Calculated properties

crystal & symmetry & case & functional & remark & result \\
\hline
Si5GeSn4 & #119 & pressure: 2 GPa & PET-OMat-S (machine-learned potential) & without LO-TO splitting & highest Γ-point phonon frequency 361 cm^-1 \\
InAl4P3As2 & I-4m2 & - & HSE & - & average volume per atom 22 A^3/atom \\